DFT-r2SCAN run on Ta3NbCo8Ga4 [Pm-3m, no. 221], AFM, alternating (001) planes (remark: doubtful: it includes the strain energy of another functional's geometry) finished: total energy with respect to the ferromagnetically initialised solution = 223.9 meV per Co atom
DFT-HSE06 run on CoAg [R-3m], spins alternating (0001) planes (remark: doubtful: it includes the strain energy of another functional's geometry) finished: total energy with respect to the ferromagnetically initialised solution = -106.0 meV per Co atom